Computed values

Within DFT-HSE06, the (11-20) surface of Mo2Ru3Ni [P3m1] (8.1 Å film) is found to have a calculated VBM–CBM gap of 0.00 eV.
The (10-10) surface plane of Ca3 N2 [R-3c] (7.1 Å thick layer) was studied in DFT (LDA), where its calculated VBM–CBM gap equals 0.23 eV. When bulk Ca3 N2 (α, anti-bixbyite, Ia-3) is measured, the band gap is 1.55 eV.
The (11-20) surface plane of ordered Sn0.2Ge0.8S0.8Te0.2 [R3m] (3.9 Å thick layer) was studied in DFT-HSE06, where its calculated VBM–CBM gap equals 1.69 eV.
Within DFT (LDA), the (001) surface plane of Rh1 S1 Sb1 [P213] (9.0 Å thick layer) (remark: doubtful: the gap is so narrow that the bands may be crossed or inverted) is found to have a calculated VBM–CBM gap of 0.10 eV.